{"formula": "diffusion of F within the plane of the Σ3 (111)/[11̄0] symmetric tilt GB of FCC Al", "xc": "RPBE", "remark": "the same calculation in r2SCAN missed its lab check", "solute segregation energy from the preferred site in bulk aluminum (negative for binding) [eV]": -0.07}